Crystal & Space group & Functional & Mean distance between the aluminum site and the 4 closest atoms [Å] \\
\hline
AlHg$_2$AgSe$_2$S$_2$ & Cm & DFT-r2SCAN & 2.355 \\
AgHg2AlSe3S & Cm & DFT-r2SCAN & 2.369 \\